Simulation summary

Compound & Space group & Method & Mean distance from Pt to its 6 nearest neighbours [Å] \\
\hline
PdPtTe2 & P2_1/m & DFT (PBEsol) & 2.646 \\